Calculated properties

1. Nb₄Ta₂As₃P₃ [Cm, No. 8], Si on the P site (SiP) (next to 5 Nb and 1 Ta), 1/9 substitution: r2SCAN+rVV10+SOC density of electronic states g(E) within roughly 0.4 eV on either side of the Fermi level 0.271 states/eV per atom
2. AlAg₂CaS₄ [I-42m, No. 121], neutral Ag vacancy (VAg), 32-atom host supercell: r2SCAN density of electronic states g(E) within roughly 0.4 eV on either side of the Fermi level 0.262 states/eV per atom
3. Ni₃Ir₃Zr₂ [Pmmm, No. 47], Cu on the Ni site (CuNi) (next to 6 Ir, 2 Ni and 4 Zr), 1/12 substitution: r2SCAN density of electronic states g(E) within roughly 0.4 eV on either side of the Fermi level 0.723 states/eV per atom
4. PdNi₄Co [P4/mmm, No. 123]: PBEsol density of electronic states g(E) within roughly 0.4 eV on either side of the Fermi level 1.406 states/eV per atom, near-E_F spin polarization -61.39 %, largest on-site spin moment 1.742 Bohr magnetons
5. Fe3Ni20B6 [Fm-3m], neutral O interstitial, 29-atom cell: mTASK density of electronic states g(E) within roughly 0.4 eV on either side of the Fermi level 0.696 states/eV per atom, near-E_F spin polarization -36.17 %, net spin magnetic moment per cell 16.27 Bohr magnetons, largest on-site spin moment 3.474 Bohr magnetons
6. Nb₅Te [C2/m, No. 12]: r2SCAN density of electronic states g(E) within roughly 0.4 eV on either side of the Fermi level 0.710 states/eV per atom
7. Zn₃Cu₄ [R-3, No. 148], Al on the Zn site (AlZn), Al doping level: 8.33%: MGGAC density of electronic states g(E) within roughly 0.4 eV on either side of the Fermi level 0.255 states/eV per atom
8. titanium trialuminide [I4/mmm, No. 139], Zn on the Ti site (ZnTi) (site 2 of 2), Zn doping level: 25%: PBEsol density of electronic states g(E) within roughly 0.4 eV on either side of the Fermi level 0.470 states/eV per atom
9. CrNi7 [P4/mmm]: PBEsol density of electronic states g(E) within roughly 0.4 eV on either side of the Fermi level 1.605 states/eV per atom, near-E_F spin polarization -22.60 %, largest on-site spin moment 0.750 Bohr magnetons
10. Ti₂Ba₂O₅ [P4/mmm, No. 123], neutral Ba vacancy (VBa) (8-fold site), 36-atom host supercell: r2SCAN density of electronic states g(E) within roughly 0.4 eV on either side of the Fermi level 0.382 states/eV per atom
11. NiNbSi [Imma, No. 74]: BEEF-vdW density of electronic states g(E) within roughly 0.4 eV on either side of the Fermi level 0.665 states/eV per atom
12. Al₂CuNi₃Hf₂ [P3m1, No. 156], neutral Al-on-Ni antisite (AlNi) (next to 3 Al, 4 Hf and 4 Ni), 32-atom host supercell: HLE17 density of electronic states g(E) within roughly 0.4 eV on either side of the Fermi level 0.615 states/eV per atom
13. AlTi₇ [Fm-3m, No. 225]: r2SCAN density of electronic states g(E) within roughly 0.4 eV on either side of the Fermi level 1.378 states/eV per atom
14. CaZnGe [P-6m2]: mBEEF density of electronic states g(E) within roughly 0.4 eV on either side of the Fermi level 0.238 states/eV per atom
15. Bi₄Ag₁₁MgSe₁₆ [I-4m2, No. 119]: PBEsol density of electronic states g(E) within roughly 0.4 eV on either side of the Fermi level 0.546 states/eV per atom
16. SnAlS₂ [R-3m, No. 166], neutral S vacancy (VS), 28-atom host supercell: HSE06 density of electronic states g(E) within roughly 0.4 eV on either side of the Fermi level 0.110 states/eV per atom
17. AgAuScY [F-43m, No. 216], neutral interstitial O atom (Oᵢ), 32-atom host supercell: PBEsol density of electronic states g(E) within roughly 0.4 eV on either side of the Fermi level 0.755 states/eV per atom
18. La3Rh4Ga2 [C2/m], neutral La interstitial, 27-atom cell: r2SCAN+SOC density of electronic states g(E) within roughly 0.4 eV on either side of the Fermi level 0.600 states/eV per atom
19. ordered Sn₀.₄Ge₀.₆ [I4₁, No. 80], neutral Sn-on-Ge antisite (SnGe) (next to 3 Ge and 1 Sn), 30-atom host supercell: HSE06 density of electronic states g(E) within roughly 0.4 eV on either side of the Fermi level 0.026 states/eV per atom
20. MgScGa [P31m], neutral Sc vacancy, 27-atom cell: r2SCAN density of electronic states g(E) within roughly 0.4 eV on either side of the Fermi level 0.447 states/eV per atom
21. Ru₂Mo₂CN [Pm, No. 6], neutral Mo vacancy (VMo) (next to 2 C and 1 N), 36-atom host supercell: HSE06 density of electronic states g(E) within roughly 0.4 eV on either side of the Fermi level 0.430 states/eV per atom
22. V₃TiC₂Ge₂ [P3m1, No. 156], Al on the Ge site (Al_Ge) (6-fold site), 1/8 substitution: HSE06 density of electronic states g(E) within roughly 0.4 eV on either side of the Fermi level 0.394 states/eV per atom
23. Pb2CrReO6 [Fm-3m]: r2SCAN (remark: doubtful) density of electronic states g(E) within roughly 0.4 eV on either side of the Fermi level 0.232 states/eV per atom, near-E_F spin polarization -99.54 %, largest on-site spin moment 2.596 Bohr magnetons
24. Hf5S2Se6Te2 [P3m1]: rev-vdW-DF2 density of electronic states g(E) within roughly 0.4 eV on either side of the Fermi level 0.202 states/eV per atom
25. PtY₈Se₃S₄ [R-3m, No. 166], neutral S-on-Se antisite (SSe), 32-atom host supercell: PBEsol density of electronic states g(E) within roughly 0.4 eV on either side of the Fermi level 0.462 states/eV per atom
26. NbVO₄ [Pmma, No. 51], neutral O vacancy (Vac_O) (next to 2 Nb and 1 V), 24-atom host supercell: PBEsol density of electronic states g(E) within roughly 0.4 eV on either side of the Fermi level 0.500 states/eV per atom, near-E_F spin polarization 30.54 %, net spin magnetic moment per cell 5.874 Bohr magnetons, largest on-site spin moment 1.069 Bohr magnetons
27. In₂NbTa₂S₆ [C2, No. 5]: r2SCAN density of electronic states g(E) within roughly 0.4 eV on either side of the Fermi level 0.260 states/eV per atom
28. YMn2Si [R3m]: r2SCAN density of electronic states g(E) within roughly 0.4 eV on either side of the Fermi level 0.686 states/eV per atom
29. Ti₂HfMgC [P4/mmm, No. 123], neutral Ti vacancy (VTi), 30-atom host supercell: PBEsol density of electronic states g(E) within roughly 0.4 eV on either side of the Fermi level 0.724 states/eV per atom
30. In5GaTe4Se2 [P3m1], neutral Se vacancy (next to 6 In), 36-atom cell: r2SCAN density of electronic states g(E) within roughly 0.4 eV on either side of the Fermi level 0.313 states/eV per atom
31. AlRhMo₂ [P4/mmm, No. 123]: PBEsol density of electronic states g(E) within roughly 0.4 eV on either side of the Fermi level 0.751 states/eV per atom
32. In₃ZnPd₄Ba₂ [C222, No. 21], neutral Pd vacancy (VPd) (site 2 of 3), 30-atom host supercell: r2SCAN density of electronic states g(E) within roughly 0.4 eV on either side of the Fermi level 0.510 states/eV per atom